Computed values

P6₃mc phase of ZnO with 1.39% of its zinc atoms replaced by titanium (5.9×10²⁰ cm⁻³), neutral dopants arranged periodically, fixed undoped r2SCAN cell, without spin-orbit interaction | r2SCAN (remark: not checked against measurements; the Fermi level is uncertain) | Fermi level position with respect to the conduction band edge (EF − Ec): 1.188 eV
AlAs (F-43m) with S on 1.56% of the As sites (3.4×10²⁰ cm⁻³), periodic array of neutral dopants, at the undoped r2SCAN lattice, no spin-orbit coupling | TASK on r2SCAN geometries (remark: not checked against measurements) | EF relative to the CB edge (undoped host, equal number of excess electrons, jellium countercharge): 0.233 eV